Simulation summary

GFN1-xTB (tight binding) gives a sheet of NbSSe (+0.75% biaxial strain in its plane) a lowest zone-centre optic mode frequency (negative when imaginary) of 137.7 cm-1.